Simulation summary

Within PBE0-D3(BJ)//ωB97X-D3(BJ), the gas-phase dissociative electron attachment e⁻ + TeMe(NHtBu) → Te(NHtBu)⁻ + CH3 (remark: not checked against measurements) is found to have a thermochemical threshold energy at 0 K of 0.60 eV.